Computed values

| compound | symmetry | case | theory | remark | result |
|---|---|---|---|---|---|
| fluorinated monoclinic HfO2(-111), with 18.3 F per nm² | - | recoil ejection of O from the surface, kick 50° from the outward normal at a random open azimuth to the O atom, which has 3 O-Hf bonds to the surface and lies 1.84 Å below the highest atom, 1.31 nm² cell at 0 K | r²SCAN | not checked against measurements | E_removal (neutral O to infinite separation, unrelaxed) 9.90 eV |
| amorphous oxide with a metal composition of In:Ga:Zn = 4:1:1 | - | O atom (bonded to 2 In and 1 Zn; 3.73 Å from the defect) at an O vacancy holding two H (charge +2; as one H on metal and a hydroxyl; the missing O was bonded to 4 In; nearest metals In at 2.1 Å, In at 2.3 Å, In at 2.5 Å, In at 2.6 Å and Ga at 3.3 Å) | r²SCAN | such values missed their lab check; a learned potential made the glass | electric quadrupole coupling constant C_Q of the O-17 nucleus 4.97 MHz; ηQ 0.05 |
| gas-phase abstraction TaH3Cp2 + F → TaH2Cp2 + HF | - | - | ωB97X-D3(BJ) | - | Hirshfeld stockholder charge on the first product's tantalum atom 0.26 e; length of the newly formed F–H bond in the second product 0.93 Å; BO_Mayer(F–H) of the new bond in product 2 0.97; F Hirshfeld charge (product 2) -0.22 e |
| MgAl2O4 spinel | Fd-3m | P on Mg's site | r2SCAN with HSE06 band edges | the host's gap may be too narrow | transition level ε(+/0) measured from the VBM 5.10 eV; transition level ε(+/0) measured down from the CBM 2.08 eV; transition level ε(0/-) measured from the VBM 5.69 eV; transition level ε(0/-) measured down from the CBM 1.49 eV |
| hexagonal TaN | No. 187 | chromium diffusing interstitially | optB86b-vdW on r2SCAN geometries | not checked against measurements | migration barrier within the (001) plane 3.29 eV; upper-bound activation energy for migration in three dimensions 3.77 eV; transition-state solution energy of Cr, highest saddle, vs. elemental bulk Cr 11.74 eV |
| one F atom replacing one O atom in amorphous In-Ga-Zn oxide (In:Ga:Zn atomic ratio 3:2:1) | - | O site, originally CN = 3 with r(O–In) = 2.08, 2.13, 2.27 Å | HSE06 | a learned potential made the glass; not checked against measurements; one site in one model | Fermi level, counted upwards from the conduction band minimum, at which the ion takes two electrons and parts into a neutral O vacancy and a distant ion (charge +1) 0.63 eV |
| SiH₄/Si-terminated TaSi₂(10-12) with an Br precoverage of 7.9 nm⁻² | - | surface cell area 1.53 nm² | r2SCAN+rVV10//rev-vdW-DF2 | the same calculation in rev-vdW-DF2 missed its lab check on clean surfaces; the surface itself rearranges; it may split as it lands; the layer has a lower arrangement that the search missed; may include a further rebuilding of the surface | adsorption energy (negative values indicate binding) -0.20 eV |
| aqueous conversion of [Si(C3H2O4)2(OH)2]²⁻ (octahedral, singlet, ligand bound by 4 carboxyl O) to [Si(C3H2O4)2(OH)2]²⁻ (trigonal bipyramidal, singlet, ligand bound by 3 carboxyl O) | - | ligand, in any protonation state: malonate | ωB97M-V/SMD//B3LYP-D4 with no outer waters | not checked against measurements | change in standard Gibbs free energy at 25 °C 10.5 kJ/mol |
| Al-N bond cleavage of AlCl₂(H₂O)-NHAl(OH)₂(H₂O) by aqueous H₂O₂ on a path conserving the O-O bond of H₂O₂, with AlCl₂(H₂O)-NHAl(OH)₂(H₂O) a cluster model of AlN | - | microsolvated by 3 extra waters, 1 mol/L etchant, metal binds the entering ligand first | LC-ωPBE-D3(BJ)/SMD//B3LYP-D4 | this method missed its lab check; the metal has fewer neighbors than in many solids, so may react far more easily than its film; the metal may hold too few waters; ωB97M-V's barriers on metals are below measured ones; forms with a further bridge, which can be much lower, were left out | effective activation Gibbs energy at 25 °C (maximum rise above the lowest preceding minimum, reactants included) 84.8 kJ/mol; log10(k_Eyring/s⁻¹) per bond at 25 °C with 1 mol/L etchant -2.1 |
| clean Sc₂O₃(111) surface of the bixbyite phase | - | reaction Sc(CF3COO)2* + CF3COOH(g) → Sc(CF3COO)3* + H* (on O) at a top Sc atom (originally bonded to 5 O), 1.67 nm² surface cell | rev-vdW-DF2//r2SCAN+rVV10 | not checked against measurements; a state may be metastable | energy of reaction for ligand uptake -2.06 eV |
| thermal ALD of CuAl on Al/Cu-terminated η2-CuAl(001) (axes b < c < a) from Cu(acac)2, then Al(N(CH3)2)3, then H2 | - | doses: 10 Pa for 2 s then 100 Pa for 10 s then 100 Pa for 10 s, with 5 s purges, acac: acetylacetonate | a mean-field microkinetic model on RPBE//rev-vdW-DF2 (worse than guessing on published processes) | this model missed its lab check; growth from the precursor alone may be false; the precursor already loosens a ligand as it lands; the model has no sink for the precursor's carbon, so any that stays limits growth; saturation is unsure, as dense layers rebuild the surface; no growth of CuAl, with solid Al2O3 favoured; that may be false, as this functional puts deposition too far uphill; the co-reactant alone keeps depositing its own metal | net GPC (Al, 200 °C) -0.0072 atoms/nm²; net GPC (Cu, 200 °C) -0.0069 atoms/nm²; net GPC (Al, 300 °C) 0.00 atoms/nm²; net GPC (Cu, 300 °C) 0.00 atoms/nm²; net GPC (Al, 400 °C) 0.00 atoms/nm²; net GPC (Cu, 400 °C) 0.00 atoms/nm² |
| reaction Ir(C2H4)2(Cp)* → Ir(cyclo[CCHCHCHCH])(C2H4)2* + H* on Ir(211) precovered with 1.6 (Cp) per nm² | - | surface cell area 1.82 nm² | optB88-vdW//rev-vdW-DF2 | the same calculation in rev-vdW-DF2 missed its lab check on clean surfaces' barriers | energy of the activated complex relative to the reactant in the gas phase -2.17 eV; transition-state energy relative to that on the clean surface, both referenced to the gas phase 1.33 eV |
| reaction Co(CH₂CHCH₂)(CO)₃* → Co(CH₂CHCH)(CO)₃* + H* on Si-terminated CoSi₂(111) precovered with 5.4 CH₃ per nm² | - | surface cell area 1.49 nm² | harmonic transition-state theory on RPBE//rev-vdW-DF2 | the surface itself rearranges; may be too fast, as any rise to the separated fragments isn't counted; the reactant is unbound in this method, so this means little | log10(k1/s⁻¹), forward step, T = 200 °C -1.5; log10(k1/s⁻¹), forward step, T = 300 °C 1.1; log10(k1/s⁻¹), forward step, T = 400 °C 2.9 |
| hydrogen-terminated AlN(000-1) surface | - | neutral B atom on Al's site, three-quarters of the surface atoms H-terminated, A = 1.00 nm² per cell | rev-vdW-DF2//r2SCAN+rVV10 | r2SCAN+rVV10 missed its lab check | segregation energy from the 6th to the 2nd atomic layer, negative if favorable -0.86 eV; energy change on moving the atom from the sixth to the fourth layer -0.06 eV |
| amorphous oxide with a metal composition of In:Ga:Zn = 1:3:2 | - | O atom (neighbours Ga at 1.85 Å (which has 4 O), Zn at 1.90 Å (4 O), Zn at 1.91 Å (4 O)), melt-quench model no. 6, without defects | HSE06 ΔSCF on r2SCAN geometries | not checked against measurements; a learned potential made the glass | ΔEB(O 1s) with respect to the pristine-film O average 0.26 eV |
| bilayer of ZrSSe (S-Zr-Se from the bottom) with its upper layer shifted 5/12 of the cell's long diagonal from AbC CbA stacking | - | sites lettered from the bottom, anions in capitals, AbC AcB is at 1/3 | r2SCAN+rVV10 | not checked against measurements | stacking energy ΔE_stack relative to the AbC AcB registry 6.67 meV per unit cell; perpendicular distance between facing atomic planes of neighbouring layers 3.170 Å; electrostatic potential step Δφ across the slab (vacuum above minus below) -102.4 mV |